First-principles data

| crystal | symmetry | system | experiment | method | remark | result |
|---|---|---|---|---|---|---|
| rhombohedral Ti2Mo2C3 | R-3m | - | - | mBEEF | - | average DOS within approximately ±0.4 eV of the Fermi level 0.319 states/eV per atom |
| Sc12InAl3 | P4/mmm | Ge substituting for Al (site 2 of 2), 1 in 6 | - | DFT (PBEsol) | - | substitution energy -0.72 eV |
| γ-Nb4N3 | I4/mmm | Cr_Nb center (5-fold site), 1 in 20 | - | r2SCAN meta-GGA | - | a 4.381 Å; cell parameter along the c axis 8.615 Å; ⟨d⟩ from the doped site to its 5 NNs 2.107 Å; lattice volume change on a per-atom basis -0.690 % |
| hexagonal TiCu2 (10-10) surface | P6/mmm | 7.3 Å film | - | r2SCAN+D3(BJ)-ATM | - | work function 4.84 eV |
| triclinic Pb5Zn5Se8Te2 | P1 | - | - | HSE06 hybrid DFT | - | theoretical width of the largest electronic gap close to EF 1.362 eV; theoretical energy gap between occupied and unoccupied states 1.362 eV |
| ordered ReO3-type FeZrF6 | - | Ti_Zr center, 1 in 4 | - | DFT (PBEsol) | - | average DOS within approximately ±0.4 eV of the Fermi level 0.495 states/eV per atom; spin polarisation near the Fermi level -99.62 %; net magnetic moment of the simulation cell (spin only) 16 μ_B; largest on-site spin moment 3.588 μ_B |
| trigonal Ti3Mo2Si3C8 | P3m1 | Ga_Si center (site 1 of 3), 16.7% Ga | - | HISS | - | average DOS within approximately ±0.4 eV of the Fermi level 0.235 states/eV per atom |
| AuAg2Sn | P4/mmm | neutral Au-on-Ag antisite, 32-atom cell | - | HSE12s | - | average DOS within approximately ±0.4 eV of the Fermi level 0.256 states/eV per atom |
| monoclinic Au2ZnAgPd4In4 | Cm | - | - | r2SCAN meta-GGA | - | average distance from Ag to its 14 nearest neighbors 3.048 Å; average distance from Zn to its 14 nearest neighbors 3.016 Å |
| orthorhombic Fe5Ir (010) surface | Cmmm | 8.6 Å film | - | r2SCAN meta-GGA | - | average DOS within approximately ±0.2 eV of the Fermi level 0.798 states/eV per atom; largest on-site spin moment 3.318 μ_B |
| orthorhombic Pt4Pd3 (010) surface | Immm | 3.9 Å film | - | HISS | - | average DOS within approximately ±0.2 eV of the Fermi level 0.736 states/eV per atom |
| orthorhombic Ru3Co2NiCu2 | C222 | Pt_Ru center (next to 4 Co, 4 Cu and 4 Ru), 1 in 12 | - | TASK | - | average DOS within approximately ±0.4 eV of the Fermi level 0.969 states/eV per atom; spin polarisation near the Fermi level -26.91 %; net magnetic moment of the simulation cell (spin only) 28.68 μ_B; largest on-site spin moment 2.072 μ_B |
| Pt5Ag | Cmmm | - | - | PET-OMAD-S (machine-learned potential) | without LO-TO splitting | top zone-centre optical mode 201 cm⁻¹ |
| rhombohedral Mo2AlC (11-20) surface | R3m | 7.5 Å film | - | DFT-LDA | doubtful: it includes the strain energy of another functional's geometry | surface energy σ 2.87 J/m^2 |
| hexagonal Zr5Pb3 | P6_3/mcm | - | a = 8.529, c = 5.864 Å (D8_8) | r2SCAN meta-GGA | - | a 8.623 Å; cell parameter along the c axis 5.874 Å |
| Co2Ge | - | (100)-oriented slab, about 7 Å thick, with Pt for the outermost Co | - | r2SCAN meta-GGA | - | average DOS within approximately ±0.2 eV of the Fermi level 0.526 states/eV per atom; spin polarisation near the Fermi level -40.03 %; largest on-site spin moment 2.010 μ_B |
| orthorhombic Cu2Fe2Co2SnGe3 | Pmm2 | - | - | r2SCAN meta-GGA | doubtful | enthalpy of formation 0.04 eV atom⁻¹ |
| rhombohedral CdInSbSe | R3m | - | - | HSE06 hybrid DFT | - | enthalpy of formation -0.46 eV atom⁻¹ |
| monoclinic KCNSe | P2_1/c | - | - | HSE06 hybrid DFT | - | theoretical VBM–CBM gap 4.68 eV |
| orthorhombic Ag2SnSe3 | Fdd2 | - | - | MACE-MPA-0 (machine-learned potential) | - | lowest zone-center optical phonon frequency (negative if imaginary) 20.37 cm⁻¹ |
| trigonal Ga3BAs4 | P3m1 | neutral v_As center (site 3 of 4), 32-atom cell, from the pure elements | - | PET-OMat-S (machine-learned potential) | - | formation energy E_f 2.72 eV |
| InGaNAs | Cm | - | - | DFT (PBEsol) | - | theoretical VBM–CBM gap 0.00 eV |
| D0c Pt3Al | - | Pb_Al center, 1 in 8 | - | r2SCAN meta-GGA | - | substitution energy 2.81 eV |
| Cd4HgSeTe4 | Imm2 | - | - | HSE06 hybrid DFT | - | a 4.589 Å; unit-cell edge length b 22.95 Å; cell parameter along the c axis 6.465 Å; theoretical density 6.045 g/cc; ⟨dNN⟩ 2.771 Å; average distance from Cd to its 4 nearest neighbors 2.814 Å |
| tetragonal NiRh2O4 | I4_1/amd | S_O center, 1 in 16 | - | DFT-LDA | - | average DOS within approximately ±0.4 eV of the Fermi level 0.717 states/eV per atom; spin polarisation near the Fermi level -44.02 %; net magnetic moment of the simulation cell (spin only) 7.973 μ_B; largest on-site spin moment 1.268 μ_B |
| cubic YRhPdIn (110) surface | F-43m | 9.4 Å film | - | DFT-LDA | - | average DOS within approximately ±0.2 eV of the Fermi level 0.528 states/eV per atom |
| orthorhombic In4N2PSb | Amm2 | Sn_Sb center, 1 in 4 | - | DFT (PBEsol) | - | substitution energy -0.19 eV |
| hexagonal MoIr6Rh | P-6m2 | neutral v_Ir center (site 1 of 2), 24-atom cell | - | DFT (PBEsol) | - | average DOS within approximately ±0.4 eV of the Fermi level 0.956 states/eV per atom |
| VSe2 | - | nanosheet | - | optPBE-vdW | doubtful: the moment doesn't fit the electron count, so bands are partly filled on this k-mesh | theoretical energy gap between occupied and unoccupied states 0.091 eV |
| tetragonal CoAgCu3 | I4mm | neutral Ag_Co center, 25-atom cell | - | r2SCAN meta-GGA | - | mean radial displacement of the defect's first coordination shell (positive outward) 0.059 Å; displacement d_max of the most displaced host atom 0.065 Å |
| WMo8 | I4/mmm | neutral O interstitial, 27-atom cell | - | BEEF-vdW | - | average DOS within approximately ±0.4 eV of the Fermi level 0.673 states/eV per atom |
| rhombohedral NaSr3TaO6 | R-3c | neutral Ta_Na center, 44-atom cell | - | r2SCAN meta-GGA | doubtful | largest on-site spin moment 0.799 μ_B |